Calculated properties

the product complex of the gas-phase ligand exchange AlH(CH3)2 + Al(N(CH3)2)3 → Al(N(CH3)2)(CH3)2 + AlH(N(CH3)2)2 (singlet) was studied in ωB97X-D3(BJ), where its r_Al–H (bond formed during the reaction) equals 1.59 Å and its MBO(Al–H) for the bond formed during the reaction equals 1.00.